First-principles data

Task: estimate the r2SCAN+rVV10 result for a single fluorine adatom on a bare MgO(100) surface.
Answer: minimum adatom–O distance in the ground-state adsorption geometry 2.09 Å, Δz from the clean surface's topmost atom, at the most stable binding site 1.56 Å, Bader charge at the lowest-energy site -0.72 e and absolute Hirshfeld spin moment of the adatom at its most stable site 0.26 μB